Simulation summary

Task: estimate the r2SCAN+rVV10 result for La2Al2I [P6_3/mmc].
Answer: formation energy per atom -0.93 eV atom⁻¹

Q: What does r2SCAN+rVV10 give for a disordered solid solution of In0.75Ga0.25Se [P-6m2]?
A: The formation energy per atom is -0.65 eV atom⁻¹.

Q: What does DFT (r2SCAN) give for a disordered solid solution of Ba2Y0.5Tm0.5RuO6 [Fm-3m]?
A: The formation energy per atom is -2.78 eV atom⁻¹.

Task: estimate the r2SCAN+rVV10 result for NaMgSb [P4/nmm].
Answer: formation energy per atom -0.64 eV atom⁻¹

Q: What does r2SCAN+U give for a disordered solid solution of NiMn0.25Rh0.75F6 [R-3]?
A: The formation energy per atom is -2.08 eV atom⁻¹.

Task: estimate the DFT (r2SCAN) result for a disordered solid solution of Ti0.75Sc0.25Rh3 [Pm-3m].
Answer: formation energy per atom -0.66 eV atom⁻¹

Task: estimate the DFT (r2SCAN) result for a disordered solid solution of La3Nb0.7Sb0.3O7 [Cmcm] (remark: The cell didn't keep the structure that is given, since the atoms of one kind of site moved 0.17 Å together, so its values are those of a distorted form).
Answer: formation energy per atom -3.45 eV atom⁻¹

Task: estimate the r2SCAN+rVV10 result for a random alloy of As1.467Sb0.533Te3 [R-3m].
Answer: formation energy per atom -0.02 eV atom⁻¹

Q: What does r2SCAN+U give for a disordered solid solution of GdV0.375Ga0.625O3 [Pnma]?
A: The formation energy per atom is -3.10 eV atom⁻¹.

Q: What does DFT (r2SCAN) give for Mg8Ga [I4/mmm]?
A: The formation energy per atom is -0.02 eV atom⁻¹.

Task: estimate the DFT (r2SCAN) result for Ti8C4O3 [C2/m].
Answer: formation energy per atom -1.72 eV atom⁻¹

Q: What does DFT (r2SCAN) give for CeB2C2 [P4/mbm]?
A: The formation energy per atom is -0.52 eV atom⁻¹.

Q: What does r2SCAN+rVV10 give for a random alloy of Ge0.875Pb0.125Se [Pnma]?
A: The formation energy per atom is -0.26 eV atom⁻¹.

Q: What does DFT (r2SCAN) give for a disordered solid solution of Ta0.5W0.5B [Cmcm]?
A: The formation energy per atom is -0.63 eV atom⁻¹.

Task: estimate the r2SCAN+U result for a disordered solid solution of Ni0.875Cu0.125WO4 [P2/c].
Answer: formation energy per atom -1.91 eV atom⁻¹

Task: estimate the r2SCAN+rVV10 result for MnSnS4 [P2/m].
Answer: formation energy per atom -0.61 eV atom⁻¹

Task: estimate the r2SCAN+U result for a disordered solid solution of Fe1.25In0.75O3 [R-3c].
Answer: formation energy per atom -1.74 eV atom⁻¹

Task: estimate the DFT (r2SCAN) result for a disordered solid solution of In0.75Sc1.25O3 [Ia-3].
Answer: formation energy per atom -3.08 eV atom⁻¹

Q: What does DFT (r2SCAN) give for InZr4N3 [P6_3/mmc]?
A: The formation energy per atom is -1.59 eV atom⁻¹.

Q: What does DFT (r2SCAN) give for BaPd2P4 [I4/mmm]?
A: The formation energy per atom is -0.76 eV atom⁻¹.

Task: estimate the r2SCAN+rVV10 result for molybdenum(VI) nitride trichloride [P-1].
Answer: formation energy per atom -0.90 eV atom⁻¹

Task: estimate the DFT (r2SCAN) result for a disordered solid solution of Co2Fe0.25Ta0.75Ga [Fm-3m].
Answer: formation energy per atom -0.32 eV atom⁻¹

Task: estimate the DFT (r2SCAN) result for a disordered solid solution of Ta0.25W0.75 [Im-3m].
Answer: formation energy per atom -0.08 eV atom⁻¹

Q: What does r2SCAN+rVV10 give for a disordered solid solution of Sr0.75Ca2.25SiO [Pnma]?
A: The formation energy per atom is -1.62 eV atom⁻¹.